Calculated properties

* L12 FePt3, +1.6% uniaxial strain along [111]: PBEsol (remark: not the ground state) calculated band gap 0.00 eV
* TiIr2Ga (#139), -3% uniaxial strain along [001], other dimensions held: HSE12s density of states within about 0.2 eV of the Fermi level 0.185 states/eV per atom, mean Fermi velocity 8.932 10⁵ m/s, energy relative to the unstrained cell 17.70 meV/atom, uniaxial stress, positive in tension -13.80 GPa
* Hf2TiSiC4 (#156), P3m1 order with 20% unlike pairs: DSH calculated band gap 1.48 eV
* MoAu5 (#10): HSE06 net magnetic moment 0.00 μB/atom
* RbTe (#55), +2.4% uniaxial strain along [100]: PBEsol volume 38.5 Å³/atom
* Y2Cu4Sb5 (#139): r²SCAN formation energy -0.47 eV/atom
* Sc2AsSe (#59): vdW-DF3-opt1 (remark: doubtful: it includes the strain energy of another functional's geometry) formation energy -1.65 eV/atom
* HfMo3W2N6 (#156), on the lattice of HfMo3Cr2N6: PBEsol density of states within about 0.4 eV of the Fermi level 0.348 states/eV per atom
* Co3PtGe4 (#12), on the lattice of Co3NiGe4: r²SCAN bulk modulus 211 GPa
* Ni5Si (#189): r²SCAN volume 10.4 Å³/atom
* Ag3AuHg2O8 (#2): PBEsol hole mass (harmonic mean over directions) 2.677 m_e
* Ni5In2Bi (#139): HSE06 density of states within about 0.2 eV of the Fermi level 0.351 states/eV per atom
* Hf2SnO (#9): MACE-MPA-0 (machine-learned potential) formation energy -1.43 eV/atom
* Li3AuS2 (#155): LDA formation energy -0.87 eV/atom
* CrCo3S4 (#215), +2% biaxial strain in the (001) plane, other dimensions held: r²SCAN mean distance to the nearest neighbour 2.170 Å, shortest distance from Co to its first shell of neighbours 2.203 Å, longest distance from Co to its first shell of neighbours 2.205 Å
* Na2Ta2Se3S (#156), +2% biaxial strain in the (0001) plane, other dimensions held: B1WC calculated band gap 1.09 eV
* Ag2HgSiSe4 (#121): SevenNet-0 (machine-learned potential) volume 26.9 Å³/atom
* Hf2N2Se (#194): HSE12 calculated smallest direct gap 3.101 eV, median energy of the optical transitions 7.129 eV
* KTaO3 (Pnma), at 3 GPa: r²SCAN mean electron effective mass 0.96 m_e; vs lab value: KTaO3 (perovskite, Pm-3m) at ambient pressure: electron mass 0.69 m_e
* Mg2Pt2Si3 (#12), on the lattice of Mg2Ni2Si3: r²SCAN mean distance to the nearest neighbour 2.421 Å, mean distance from the Pt site to its 10 nearest neighbours 2.562 Å
* FeCo3Pt4Ni6 (#6): PBEsol density of states within about 0.4 eV of the Fermi level 1.236 states/eV per atom, spin polarisation near the Fermi level -61.56 %, largest spin moment on one atom 2.841 μB
* LaYNi2Ge4 (#38), -0.75% biaxial strain in the (001) plane: r²SCAN longest distance from La to its first shell of neighbours 3.589 Å, strain normal to the (001) plane 0.695 %
* lithium orthoantimonate (#139): PBEsol elastic Debye temperature 663.1 K
* hafnium(IV) sulfide (#194): rev-vdW-DF2 formation energy -1.51 eV/atom